wurtzite GaN (P63mc), Sc on Ga's site next to Zn on Ga's site, charge 0, spin 1/2, about Cs symmetry, nucleus: Ga with 4 N at 1.93 to 1.96 Å, 1.95 Å from the atom with the most spin
functional: DD-PBE0 on HSE06 geometries
remark: the isotropic part lacks core polarization
⁶⁹Ga isotropic hyperfine coupling: -78.7 MHz
⁶⁹Ga anisotropic hyperfine parameter b (A∥ = a + 2b): 1.27 MHz